Calculated properties

Formula	Case	Method	Remark	IR band intensity per simulation cell (electric field along the surface normal) [km/mol]
α-cristobalite SiO2(101) surface with 4.9 single silanol groups per nm²	band of the Hf-O stretch of OH bonded to Hf (one mode per cell) at the reacting site before the step O-HfCl2(OH)* + H2O → O-HfCl(OH)2* + HCl (earlier: HfCl4 binds at O-H and loses Cl as HCl, then H2O replaces the grafted group's Cl with OH, releasing HCl), in-plane cell area of 1.6 nm²	r2SCAN+rVV10	not checked against measurements; less sure, as it couples to atoms that were held	0.2
bare Ru(0001)	band of the bend of CH bonded to two C and two Ru (mixed with the skeletal bend at CH bonded to two C and two Ru; bend of CH bonded to two C and Ru; the lower in wavenumber of 2 such; one mode per cell) at the reacting site after the step RuCp2 → Ru(C5H5)* + C5H5*, 1.0 nm² cell	GGA-PBEsol	not checked against measurements; the product may have lower forms	1.6
bare monoclinic HfO2(-111)	band of the antisymmetric Hf-O stretch of O bonded to three Hf and Mo (mixed with the Hf-F stretch of F bonded to Hf and Mo; one mode per cell) at the reacting site after the step MoF6 → MoF5* + F*, 1.3 nm² cell	GGA-PBEsol	not checked against measurements; other bonds also changed, which the equation doesn't show; the product may have lower forms; less sure, as it couples to atoms that were held	1.8
a-InGaZnO4 terminated by OH at an areal density of 6.9 nm⁻²	band of the antisymmetric deformation of CH3 bonded to Sn (6 modes per cell) at the reacting site before the step O-SnMe3* + H2O → O-SnMe2(OH)* + CH4 (earlier: SnMe4 binds at O-H and loses Me as CH4), in-plane cell area of 1.2 nm²	GGA-PBEsol	not checked against measurements; one small patch, and a learned potential made the glass	7.8
clean Si(001)-2×1	band of the bend of SnH bonded to three Si (2 modes per cell) at the reacting site after the step GeH4(g) → GeH3* + H* (at the two atoms of one dimer (bare Si and bare Sn)), 2.4 nm² cell	r2SCAN+rVV10	not checked against measurements; the product may have lower forms	0.6
β-Si3N4(0001) with 6.0 NH2 and 6.0 NH per nm²	band of the free N-H stretch of hydrogen-bonded NH2 bonded to Hf and Si (one mode per cell) at the reacting site before the step N-HfCl(NH2)2* + NH3 → N-Hf(NH2)3* + HCl (earlier: HfCl4 binds at N-H and loses Cl as HCl, then NH3 replaces the grafted group's Cl with NH2, releasing HCl (twice)), 1.5 nm² cell	GGA-PBEsol	not checked against measurements	8.9